First-principles data

diamond cubic Si (Fd-3m), Bi on Si's site next to interstitial F, charge 0, atom: Si with 1 F at 1.73 Å, 3 Si at 2.36 Å and 1 Bi at 2.75 Å, 1.7 Å from the defect | r2SCAN ΔSCF (remark: such values missed their lab check; one k-point can split like atoms by about 0.3 eV; the frozen core may make Si's shifts 10 to 20% too large) | Si 2p BE shift vs. pristine crystal: 0.61 eV | initial-state Si 2p binding-energy shift with respect to the pristine crystal: 0.53 eV | final-state contribution to the Si 2p core-level shift relative to the perfect crystal: 0.08 eV
structural model 2 of SiO$_{2}$ on (001)-oriented Si, Si atom (bonded to 1 O at 1.69 Å and 3 Si at 2.35 to 2.45 Å; 1.7 Å from the defect's centre; 2.6 Å into the Si from the interface) at a regular Si-Si bond with added S (charge 0; 1.6 Å into the Si from the interface) in a stack | r2SCAN ΔSCF on HSE06 geometries (remark: atoms' shifts narrowly missed their lab check; one small model of the interface; the passivant doesn't stay bonded at the defect; the named bond stays whole, and another breaks; the frozen core made Si's shifts 12% too large in test molecules) | Si 2p CLS vs. the same atom with the defect absent: 0.00 eV